Computed values

Formula; Symmetry; Theory; Remark; Result
orthorhombic Sn₃PbSe₄; No. 65; r²SCAN+rVV10; -; "Se 4p electron count per atom (filled states) 4.5; selenium 4p band centre (filled states only, Fermi level at zero) -3.46 eV"
RbPu4O12; C2/m; DFT (r2SCAN); -; E_f -2.63 eV per atom
orthorhombic Ga₃ZnSr₂; No. 69; DFT (r2SCAN); -; "small-sphere absorption in water over the 400–700 nm range 23 μm²/μm³; small-sphere absorption in water over the 700–1350 nm range 5.8 μm²/μm³"
monoclinic Tl₂Ag₃P₃O₁₂; No. 15; DFT (r2SCAN); -; "thallium electric field gradient (V_zz) -14.5 ×10²¹ V/m²; η of the EFG at Tl 0.22"
cubic Dy₃Se₄; No. 220; DFT (r2SCAN); -; "Fermi-level DOS projected onto Dy 5d orbitals (per eV per Dy atom) 1.24; Fermi-level DOS projected onto Se 4p orbitals (per eV per Se atom) 0.099"
monoclinic BiSn₂In₈; No. 12; DFT (r2SCAN); -; "interband imaginary permittivity ε″ at 0.5 eV 180; interband imaginary permittivity ε″ at 0.75 eV 122; interband imaginary permittivity ε″ at 1 eV 90; interband imaginary permittivity ε″ at 1.25 eV 59; interband imaginary permittivity ε″ at 1.5 eV 38; interband imaginary permittivity ε″ at 2 eV 20"
triclinic C₂₄H₃₂CdN₄O₁₄S₂; No. 2; r²SCAN+rVV10; -; "elastic modulus c45 -3.7 GPa; elastic modulus c46 10.6 GPa; elastic modulus c56 -7.8 GPa"
monoclinic PuHgCuO₅; No. 15; DFT (r2SCAN); -; "VB effective density of states at 300 K 2.1e+20 per cm³; VB1–VB2 splitting in the spin channel of the VBM 0.07 eV; depth of the opposite-spin valence-band top below the VBM 0.49 eV"
monoclinic VTiLa₂O₆; No. 14; r²SCAN+U; -; "La 5d electron count per atom (filled states) 1.1; DOS-weighted average of E − E_VBM over occupied La 5d states -5.32 eV; La 4f electron count per atom (filled states) 0.2; DOS-weighted average of E − E_VBM over occupied La 4f states -4.21 eV; Ti 3d electron count per atom (filled states) 1.9; DOS-weighted average of E − E_VBM over occupied Ti 3d states -5.59 eV"
Li2DyIO6; R-3; hybrid DFT (HSE06); 4f levels left out; "calculated E_g (direct) 5.11 eV; calculated band gap in the presence of spin-orbit coupling 4.90 eV; calculated smallest direct gap including spin–orbit coupling (SOC) 5.11 eV"
FeTi3Te6; R-3; DFT (r2SCAN); -; "volume magnetization μ_0M 0.091 T; spin polarization at the Fermi level -83 %"
monoclinic SnCuSbTe₃; No. 11; r²SCAN+rVV10; -; "mean Bader basin volume V_Bader of Cu 15.1 Å^3; mean Bader basin volume V_Bader of Sn 26.5 Å^3; mean Bader basin volume V_Bader of Sb 25.5 Å^3; mean Bader basin volume V_Bader of Te 36.6 Å^3"
orthorhombic CuLa₂KS₄; No. 63; r²SCAN + spin-orbit coupling; -; "energy separation of the spin-split valence bands 0.00 meV; spin-splitting coefficient α_VB 0.00 eV Å; magnitude of the conduction-band spin splitting 0.00 meV; spin-splitting parameter α of the conduction band 0.00 eV Å"
RuIrSi2; Cm; DFT (r2SCAN); -; "plasma frequency ω_p 4.02 eV; Fermi velocity v_F (rms) 5.20 ×10⁵ m/s; product of resistivity and mean free path 17.4 ×10⁻¹⁶ Ω m²; smallest intraband plasma frequency 2.81 eV; ħω_p (max) 4.99 eV; best-axis ρλ 11.2 ×10⁻¹⁶ Ω m²"
monoclinic Bi₃Ba₄TlO₁₂; No. 12; DFT (r2SCAN); -; "small-sphere absorption in water over the 400–700 nm range 10 μm²/μm³; small-sphere absorption in water over the 700–1350 nm range 11 μm²/μm³"
tetragonal RhLaAsO; No. 129; DFT (r2SCAN); -; average volume per atom 18.3 Å³ per atom